Simulation summary

Li single atom on pristine 1H-phase NbS₂ monolayer, free-standing by r2SCAN+rVV10 on rev-vdW-DF2 geometries (remark: not checked against measurements; noisy, as this method makes the sheet falsely magnetic) => out-of-plane migration barrier through the layer from the landing site 4.65 eV
isolated Y atom on a suspended pristine 1T-PtSe₂ monolayer by r2SCAN+rVV10 (remark: not checked against measurements; may not be converged; a trap on the path costs more to leave) => out-of-plane migration barrier through the layer from the landing site 0.85 eV